First-principles data

compound & system & functional & remark & result \\
\hline
glassy InGaZnO₄ & Ga atom (bonded to 5 O; 3.59 Å from the defect) at an O vacancy holding two H (charge +2; as one H on metal and a hydroxyl; the missing O was bonded to 1 Ga and 3 Zn; nearest metals Zn at 1.8 Å, Zn at 1.9 Å, Zn at 2.7 Å, Ga at 3.1 Å and In at 3.4 Å) & HSE06 on r2SCAN geometries & such values missed their lab check; a learned potential made the glass & ⁷¹Ga QCC (C_Q) 23.5 MHz \\
α-quartz SiO₂ & hydrogen interstitial complexed with a missing silicon atom (Hᵢ–v_Si), charge -3, atom: O with 1 Si at 1.54 Å, 1.7 Å from the defect & HSE06 ΔSCF on r2SCAN geometries & such values missed their lab check; an unsure alignment & O 1s core-electron binding energy shift (ΔCEBE) relative to the pristine lattice -5.94 eV \\